formula, symmetry, case, observed, method, remark, result
BaPtSnSi2, I4mm, -, -, DFT-r2SCAN, -, volume per atom 22.3 Å^3/atom
1T-SnSe2, P-3m1, "+2% uniaxial strain along [0001], other dimensions held", "unstrained SnSe2 (CdI2 type, P-3m1): smallest direct gap 1.97 eV (single crystal, 77 K, allowed direct transitions, optical absorption edge)", Hartree-Fock, -, calculated min. direct gap 7.374 eV
Au2P2SeS3, P1, -, -, DFT (LDA), doubtful: it includes the strain energy of another functional's geometry, ΔH_mix relative to AuPS2 (Cm) and AuPSe2 (Cm) 10.84 meV atom⁻¹
LaYGaSi, Amm2, -, -, MACE-MPA-0 (machine-learned potential), without LO-TO splitting, highest phonon wavenumber at q = 0 (without LO–TO splitting) 252 cm^-1
ordered V2Te0.25Se0.75, I4mm, -, -, HSEsol, -, density of states within about 0.4 eV of the Fermi energy 0.577 states/eV per atom
rhombohedral Bi, -, "+1.6% biaxial strain in the (11-20) plane, other dimensions held", -, DFT (LDA), -, density of states within about 0.2 eV of the Fermi energy 0.101 states/eV per atom
W6ZnSi, Pm-3, -, -, DFT-r2SCAN, -, volume per atom 15.0 Å^3/atom
intermetallic TiPt4Al, Cmmm, +1% biaxial strain in the (001) plane, -, DFT-r2SCAN, -, min. optical phonon freq. at Γ (imag. as negative) 56.04 cm^-1
Cu6AlGa, P-6m2, -, -, DFT-PBEsol, -, ρ(300 K) 4.7 μΩ-cm
LiNi2P2 (lithium nickel phosphide), Fmmm, -, -, PBEsol+DMFT, -, largest lasting magnetic moment of any d shell in the paramagnetic regime 0.064 μ_B; max. instantaneous d moment 0.988 μ_B; quasiparticle mass enhancement 1.214
SnGe2Te6, C2/c, -, -, DFT-r2SCAN, -, "⟨dNN⟩ (Te site, 2-fold coordination) 2.668 Å"
ZrTaN (zirconium tantalum nitride), P4/nmm, -, -, HSEsol, -, density of states within about 0.4 eV of the Fermi energy 0.330 states/eV per atom